hydrolytic cleavage of the indium–phosphorus bond of the InP model compound In(OH)2(H2O)-PH2 by H3O⁺ in aqueous acid (no extra explicit H2O, [etchant] = 1 M, hydrolytic pathway) was studied in B3LYP-D4/C-PCM (remark: this method missed its lab check; the metal has fewer neighbors than in many solids, so may react far more easily than its film; the metal may hold too few waters; with so few waters the barrier may be far off; ωB97M-V's barriers on metals are below measured ones), where its Gibbs free energy at 25 °C of the upper point relative to the lower point (points taken from the ωB97M-V barrier) equals 100.1 kJ mol⁻¹.

B–O bond breaking by H2F3⁻(aq) in the B(OH)F-OSi(OH)3 cluster model of borosilicate glass (plus 3 explicit H2O, etchant conc. 1 M, proceeding associatively) was studied in B3LYP-D4/C-PCM (remark: this method missed its lab check; rough, as its top isn't a saddle), where its Gibbs free energy at 25 °C of the upper point relative to the lower point (points taken from the ωB97M-V barrier) equals 46.6 kJ mol⁻¹.

Within B3LYP-D4/C-PCM, the aqueous oxidation of the Si-H bond of SiH-H on an edge of a ten-atom cage cut from silicon and capped with H, as on a (100) face (a cluster model of silicon) by H2SO5 (3 extra explicit H2O, preassociated etchant at 1 mol/L, concerted oxidation) (remark: this method missed its lab check; B3LYP-D4 and ωB97M-V disagree, so the saddle may be misplaced) is found to have a Gibbs free energy at 25 °C of the upper point relative to the lower point (points taken from the ωB97M-V barrier) of 102.6 kJ mol⁻¹.

Within B3LYP-D4/C-PCM, the SiH3-SnH3 + CH3C(O)OOH reaction in water (Si-Sn bond oxidation, cluster model of SiGeSn) (microsolvated by 3 additional H2O, c(etchant) = 1 mol/L, oxidation in multiple steps) (remark: this method missed its lab check) is found to have a Gibbs free energy at 25 °C of the upper point relative to the lower point (points taken from the ωB97M-V barrier) of 101.5 kJ mol⁻¹.

the cleavage of the Si–O bond by aqueous OH⁻ in the Si(OSiH3)F2-OSiH3 cluster model of SiO2 (plus 2 explicit H2O, etchant conc. 1 M, proceeding associatively) was studied in B3LYP-D4/C-PCM (remark: this method missed its lab check), where its Gibbs free energy at 25 °C of the upper point relative to the lower point (points taken from the ωB97M-V barrier) equals 57.6 kJ mol⁻¹.

Within B3LYP-D4/C-PCM, the cleavage of the Ge–Si bond by aqueous NH2O⁻ in the Ge(SiH3)2(OH)-SiH3 cluster model of SiGe (plus 3 explicit H2O, etchant conc. 1 M, proceeding associatively) (remark: this method missed its lab check; ωB97M-V's barriers for Ge and SiGe are far above those from measured etch rates) is found to have a Gibbs free energy at 25 °C of the upper point relative to the lower point (points taken from the ωB97M-V barrier) of 91.1 kJ mol⁻¹.

the aqueous cleavage of the Hf-O bond of Hf(OH)3-OZr(OH)3 (a cluster model of doped or mixed HfO2) by HF (3 further explicit waters, etchant at 1 mol/L, a path on which the metal first binds the new group) was studied in B3LYP-D4/C-PCM (remark: this method missed its lab check; the metal has fewer neighbors than in many solids, so may react far more easily than its film; the metal may hold too few waters; ωB97M-V's barriers on metals are below measured ones; forms with a further bridge, which can be much lower, were left out), where its Gibbs free energy at 25 °C of the upper point relative to the lower point (points taken from the ωB97M-V barrier) equals 43.9 kJ mol⁻¹.

Within B3LYP-D4/C-PCM, the reaction of the F⁻ ion with SiH(SiH3)F-H (a cluster model of Si) in water that breaks the Si-H bond (plus 3 explicit H2O, etchant conc. 1 M, proceeding associatively) (remark: this method missed its lab check) is found to have a Gibbs free energy at 25 °C of the upper point relative to the lower point (points taken from the ωB97M-V barrier) of 86.4 kJ mol⁻¹.

Within B3LYP-D4/C-PCM, the cleavage of the Si–N bond by aqueous HF2⁻ in the SiF3-NHCH3 cluster model of SiCN (plus 3 explicit H2O, etchant conc. 1 M, proceeding associatively) (remark: this method missed its lab check; ωB97M-V's Si-N barriers are far below those from measured etch rates) is found to have a Gibbs free energy at 25 °C of the upper point relative to the lower point (points taken from the ωB97M-V barrier) of 68.1 kJ mol⁻¹.

Within B3LYP-D4/C-PCM, the aqueous cleavage of the Si-H bond of Si-H at a corner of a ten-atom cage cut from silicon and capped with H, as on a (111) face (a cluster model of silicon) by acid hydrolysis with H3O⁺ (explicit solvation by 3 extra waters, 1 molar etchant, direct channel, not via an adduct) (remark: this method missed its lab check; probably too high, as the hydronium must stay beside the bond) is found to have a Gibbs free energy at 25 °C of the upper point relative to the lower point (points taken from the ωB97M-V barrier) of 198.1 kJ mol⁻¹.

aqueous HCl-assisted H2O2 oxidation of the Ge-H bond of Ge(GeH3)3-H, a cluster model for germanium (3 extra explicit H2O, preassociated etchant at 1 mol/L, concerted oxidation) was studied in B3LYP-D4/C-PCM (remark: this method missed its lab check; ωB97M-V's barriers for Ge and SiGe are far above those from measured etch rates), where its Gibbs free energy at 25 °C of the upper point relative to the lower point (points taken from the ωB97M-V barrier) equals 96.7 kJ mol⁻¹.

the wet-etch step in which HCl in water breaks the Ge-O bond of the GeO cluster model Ge(OH)-OGeOH (explicit solvation by 3 extra waters, 1 molar etchant in preassociated form, associative channel) was studied in B3LYP-D4/C-PCM (remark: this method missed its lab check), where its Gibbs free energy at 25 °C of the upper point relative to the lower point (points taken from the ωB97M-V barrier) equals 18.2 kJ mol⁻¹.

the wet-etch step in which HF and H3O⁺ in water jointly break the Si-Ge bond of the SiGe cluster model SiH(GeH3)(OH)-GeH3 (explicit solvation by 3 extra waters, 1 molar etchant in preassociated form, associative channel) was studied in B3LYP-D4/C-PCM (remark: this method missed its lab check; ωB97M-V's barriers for Ge and SiGe are far above those from measured etch rates), where its Gibbs free energy at 25 °C of the upper point relative to the lower point (points taken from the ωB97M-V barrier) equals 107.0 kJ mol⁻¹.

the aqueous cleavage of the Zr-O bond of Zr(OH)3-OZr(OH)3 (a cluster model of ZrO2) by F⁻ (4 further explicit waters, etchant at 1 mol/L, a path on which the metal first binds the new group) was studied in B3LYP-D4/C-PCM (remark: this method missed its lab check; the metal has fewer neighbors than in many solids, so may react far more easily than its film; the metal may hold too few waters; ωB97M-V's barriers on metals are below measured ones; forms with a further bridge, which can be much lower, were left out), where its Gibbs free energy at 25 °C of the upper point relative to the lower point (points taken from the ωB97M-V barrier) equals 55.2 kJ mol⁻¹.

B–O bond breaking by OH⁻(aq) in the B(OH)2-OSi(OH)3 cluster model of borosilicate glass (plus 2 explicit H2O, etchant conc. 1 M, proceeding associatively) was studied in B3LYP-D4/C-PCM (remark: this method missed its lab check), where its Gibbs free energy at 25 °C of the upper point relative to the lower point (points taken from the ωB97M-V barrier) equals 47.3 kJ mol⁻¹.

Within B3LYP-D4/C-PCM, Si–Si oxidation by HO2⁻(aq) in silicon modeled as the Si(OH)3-SiH2SiH3 cluster (microsolvated by 3 additional H2O, c(etchant) = 1 mol/L, oxidation in multiple steps) (remark: this method missed its lab check) is found to have a Gibbs free energy at 25 °C of the upper point relative to the lower point (points taken from the ωB97M-V barrier) of 43.1 kJ mol⁻¹.